Task: estimate the DFT-PBEsol result for the Sc-Cu-Ga compound ScCuGa2 [#63] (remark: without LO-TO splitting).
Answer: highest zone-center phonon frequency 253 cm⁻¹

Q: What does vdW-DF2 give for the (110) surface of Rh5Ni [P4/mmm] (3.8 Å film)?
A: The density of states within about 0.2 eV of the Fermi level is 2.319 states/eV per atom.